[r²SCAN with spin–orbit coupling] Ag2BeGeSe4 [I-4], conduction electrons: (PF/τ)_max (300 K, abs(S) ≥ 100 μV/K) = 1.5 ×10¹⁰ W/(m K² s), (PF/τ)_max (600 K, abs(S) ≥ 100 μV/K) = 13 ×10¹⁰ W/(m K² s)
[HSE06 with spin–orbit coupling] Li8N2Se [I41md], conduction electrons: (PF/τ)_max (300 K, abs(S) ≥ 100 μV/K) = 2.3 ×10¹⁰ W/(m K² s), (PF/τ)_max (600 K, abs(S) ≥ 100 μV/K) = 6.4 ×10¹⁰ W/(m K² s), (PF/τ)_max (900 K, abs(S) ≥ 100 μV/K) = 34 ×10¹⁰ W/(m K² s)
[HSE06 with spin–orbit coupling] CdZnO2 [Pna21], holes: maximum PF/τ at 300 K = 12 ×10¹⁰ W/(m K² s), maximum PF/τ at 600 K = 36 ×10¹⁰ W/(m K² s), maximum PF/τ at 900 K = 55 ×10¹⁰ W/(m K² s)
[HSE06 with spin–orbit coupling] CuMg14AlO16 [P4/mmm], holes in the valence band: maximum PF/τ at 300 K = 10 ×10¹⁰ W/(m K² s), maximum PF/τ at 600 K = 14 ×10¹⁰ W/(m K² s), maximum PF/τ at 900 K = 17 ×10¹⁰ W/(m K² s)
[r²SCAN with spin–orbit coupling] Zr2TiPd4Sb4 [I-42m], holes in the valence band (remark: The undoped crystal's own electrons and holes change the coefficient by 10 μV/K or more up to 10¹⁸ per cm³ at 600 K and up to 10¹⁹ at 900 K, and the second set's often at heavier doping and lower temperature too. Those values hang on the gap, and on giving electrons and holes the same relaxation time. HSE06 gives these bands a gap of 0.79 eV): maximum PF/τ at 300 K = 10 ×10¹⁰ W/(m K² s), maximum PF/τ at 600 K = 30 ×10¹⁰ W/(m K² s), maximum PF/τ at 900 K = 49 ×10¹⁰ W/(m K² s)
[HSE06 with spin–orbit coupling] CaZrN2 [R-3m], holes in the valence band: maximum PF/τ at 300 K = 6.3 ×10¹⁰ W/(m K² s), maximum PF/τ at 600 K = 18 ×10¹⁰ W/(m K² s), maximum PF/τ at 900 K = 42 ×10¹⁰ W/(m K² s)
[r²SCAN with spin–orbit coupling] P2TeSe6 [R3], conduction electrons (remark: The undoped crystal's own electrons and holes change the coefficient by 10 μV/K or more up to 10¹⁸ per cm³ at 900 K, and the second set's often at heavier doping and lower temperature too. Those values hang on the gap, and on giving electrons and holes the same relaxation time. r2SCAN usually makes a gap too narrow. HSE06 gives these bands a gap of 1.58 eV): maximum PF/τ at 300 K = 8.8 ×10¹⁰ W/(m K² s), maximum PF/τ at 600 K = 13 ×10¹⁰ W/(m K² s), maximum PF/τ at 900 K = 16 ×10¹⁰ W/(m K² s)
[HSE06 with spin–orbit coupling] InSiTe [R-3m], holes in the valence band: maximum PF/τ at 300 K = 3.7 ×10¹⁰ W/(m K² s), maximum PF/τ at 600 K = 9.6 ×10¹⁰ W/(m K² s), maximum PF/τ at 900 K = 17 ×10¹⁰ W/(m K² s)